N2 Na1 O2 Sc2 Zr1 (space group R-3m) by r²SCAN+rVV10 → G 112 GPa, Young's modulus 273 GPa
Al1 Dy2 O6 Sc1 (space group P21/c), gap: G0W0 by the Bethe-Salpeter equation (on r²SCAN's bands) → lowest singlet exciton binding energy from the Bethe–Salpeter equation 0.845 eV, E(first bright exciton) − E(S_1) 0.000 meV, E(first non-dark singlet) − E(S_1) 0.000 meV, total oscillator strength of the lowest bright exciton 0.36 per nm³, oscillator strength of the first bright exciton along its strongest polarization direction 1.1 per nm³, exciton singlet–triplet splitting 115.2 meV
Ba1 Sb1 Te3 (space group P212121) by r²SCAN → formation energy per atom -0.93 eV per atom
B1 F4 N1 O1 (1 0 1) surface (space group Pnma) by r²SCAN+rVV10 → γ_surf 0.26 J/m²